1. reaction Rh(EtCp)* + O* → Rh* + cyclo[C(CH2CH3)CH(O)CHCHCH]* on Rh(100): harmonic transition-state theory on RPBE//rev-vdW-DF2 (remark: the saddle is only one stage's, and another may be higher; DFT didn't follow the whole path) log10 of the forward rate constant in s⁻¹ (200 °C, per site at unit coverages) -9.5, log10 of the forward rate constant in s⁻¹ (300 °C, per site at unit coverages) -5.7, log10 of the forward rate constant in s⁻¹ (400 °C, per site at unit coverages) -3.1, log10 of the backward rate constant in s⁻¹ (300 °C, per site at unit coverages) 5.1
2. CH$_2$CO* → CH$_2$C* + O* on Ir(100): harmonic transition-state theory on optB88-vdW//rev-vdW-DF2 (remark: the same calculation in rev-vdW-DF2 missed its lab check on barriers) log10 of the forward rate constant in s⁻¹ (200 °C) 5.2, log10 of the forward rate constant in s⁻¹ (300 °C) 6.6, log10 of the forward rate constant in s⁻¹ (400 °C) 7.6, log10 of the backward rate constant in s⁻¹ (300 °C, per site at unit coverages) 7.4, log10 of the reaction probability per collision from the gas (300 °C) 0.0
3. reaction HCOOH* → HCO* + OH* on Ru(0001) precovered with 1.3 dmpd per nm², 1.59 nm² cell, dmpd: 2,4-dimethylpentadienyl: harmonic transition-state theory on r2SCAN+rVV10//rev-vdW-DF2 (remark: the same calculation in rev-vdW-DF2 missed its lab check on clean surfaces' barriers) log10 of the forward rate constant in s⁻¹ (200 °C) 10.7, log10 of the forward rate constant in s⁻¹ (300 °C) 11.0, log10 of the forward rate constant in s⁻¹ (400 °C) 11.2